compound & case & theory & remark & result \\
\hline
OH-terminated amorphous InGaZnO₄ (6.9 OH nm⁻²) & surface O atom (bonded to H and Zn, and to Si of the adsorbate; donating an H bond to O; 0.8 Å below the adsorbate-free surface's top heavy atom; one of 2 alike) beside intact adsorbed Si2Cl6, coverage 0.86 per nm² & r²SCAN+rVV10 & one small patch, and a learned potential made the glass; the surface is metastable, as it has a lower form; at best metastable, as a reacted form is lower; a bond of the surface opens & O-H bond distance 0.98 Å; O-Zn bond distance 1.96 Å; O–Si bond length to the adsorbate 1.75 Å; donated H-bond length (H···O) 1.87 Å \\
hydroxylated α-Al₂O₃(0001) termination with 15.3 μ-OH/nm² & surface O atom (bonded to H and 2 Al, and to Hf of the adsorbate; donating 2 H bonds to O; 0.1 Å above the adsorbate-free surface's top heavy atom; one of 2 alike) beside the adsorbed product of the step O-H* + Hf(NEtMe)4 → O-Hf(NEtMe)3* + HNEtMe, coverage 0.73 per nm² & r²SCAN+rVV10 & the product may have lower forms & O-H bond distance 0.98 Å; O-Al bond length (min) 1.84 Å; longest O–Al bond 2.06 Å; O–Hf bond length to the adsorbate 2.36 Å; shortest donated H-bond distance d(H···O) 2.02 Å \\
α-cristobalite SiO2(101) with 4.9 single silanols per nm² & surface O atom (bonded to H and Si, and to Al of the adsorbate; donating an H bond to O; 0.2 Å below the adsorbate-free surface's top heavy atom) beside the adsorbed product of the step O-AlMe2* + O3 → O-AlMe(CH2-OOOH)* (earlier: AlMe3 monomer binds at O-H and loses Me as CH4), coverage 0.61 per nm² & r²SCAN+rVV10 & the product may have lower forms & O-H bond distance 0.99 Å; O-Si bond distance 1.69 Å; O–Al bond length to the adsorbate 1.94 Å; donated H-bond length (H···O) 1.95 Å \\
p(2×2) asymmetric-dimer reconstruction of clean Si(100) & O atom (bonded to H and C) of intact adsorbed acetic acid, coverage 0.85 per nm² & r²SCAN+rVV10 & - & O-H bond distance 0.97 Å; O-C bond distance 1.39 Å; height relative to the topmost heavy atom of the surface before adsorption 2.1 Å \\
ZnO(0001) (wurtzite, hydroxylated, 5.6 bridging OH/nm²) & O atom (in CH4InO; bonded to H and In, and to Zn of the surface) of the adsorbed product of the step O-InMe2* + H2O → O-InMe(OH)* + CH4 (earlier: InMe3 binds at O-H and loses Me as CH4), coverage 0.92 per nm² & r²SCAN+rVV10 & the slab has an unscreened polarization field; the product may have lower forms & O-H bond distance 0.96 Å; O-In bond distance 2.13 Å; O–Zn(surf) bond length 2.01 Å; height relative to the topmost heavy atom of the surface before adsorption 0.6 Å \\
bare NiSi(010), in the setting Pnma, whose b is the shortest axis & O atom (bonded to H and O) of intact adsorbed H2O2, coverage 0.89 per nm² & r²SCAN+rVV10 & the thin slab distorts; the surface is metastable, as it has a lower form; at best metastable, as a reacted form is lower & O-H bond distance 1.00 Å; internuclear distance of the oxygen-oxygen bond 1.47 Å; height relative to the topmost heavy atom of the surface before adsorption 2.6 Å \\
clean (1̄11) face of HfO₂ in the monoclinic phase & surface O atom (bonded to H and 2 Hf; 0.1 Å above the adsorbate-free surface's top heavy atom) beside reacted HCOOH (split into CHO2 (on Hf) and H (on O)), coverage 0.76 per nm² & r²SCAN+rVV10 & other products may be lower & O-H bond distance 0.97 Å; O-Hf bond length (min) 2.15 Å; longest O–Hf bond 2.20 Å \\
TiN(111) with a mixed O/OH termination (O:OH = 2:1) filling all sites of the next N layer & surface O atom (bonded to H and 3 Ti; donating an H bond to O, donating an H bond to S; 0.1 Å below the adsorbate-free surface's top heavy atom) beside reacted MeSO3H (split into CH3O3S (with no bond to the surface) and H (on O)), coverage 1.08 per nm² & r²SCAN+rVV10 & an idealized termination; other products may be lower & O-H bond distance 1.08 Å; O-Ti bond length (min) 2.04 Å; longest O–Ti bond 2.07 Å; donated H-bond length (H···S) 2.22 Å; donated H-bond length (H···O) 1.35 Å \\
hydroxyl-covered monoclinic ZrO₂(001) with a bridging OH density of 7.5 × 10¹⁴ cm⁻² & surface O atom (bonded to H and 2 Zr, and to Hf of the adsorbate; 0.1 Å above the adsorbate-free surface's top heavy atom) beside the adsorbed product of the step O-H* + HfCl4 → O-HfCl3* + HCl, coverage 0.93 per nm² & r²SCAN+rVV10 & the product may have lower forms & O-H bond distance 0.96 Å; O-Zr bond length (min) 2.24 Å; longest O–Zr bond 2.38 Å; O–Hf bond length to the adsorbate 2.14 Å \\
Mo(110) surface with a 1/2 ML (2×1) oxygen overlayer in threefold sites & O atom (bonded to 2 H, and to Mo of the surface) of intact adsorbed H2O, coverage 0.89 per nm² & r²SCAN+rVV10 & - & O-H bond distance 0.97 Å; O–Mo(surf) bond length 2.32 Å; height relative to the topmost heavy atom of the surface before adsorption 1.2 Å \\
bare cubic TaN(100), distorted & O atom (bonded to H and C, and to Ta of the surface; donating an H bond to O) of intact adsorbed hexafluoroacetylacetone (enol), coverage 0.65 per nm² & r²SCAN+rVV10 & the thin slab distorts; the surface is metastable, as it has a lower form & O-H bond distance 0.98 Å; O-C bond distance 1.49 Å; O–Ta(surf) bond length 2.28 Å; donated H-bond length (H···O) 1.97 Å; height relative to the topmost heavy atom of the surface before adsorption 1.5 Å \\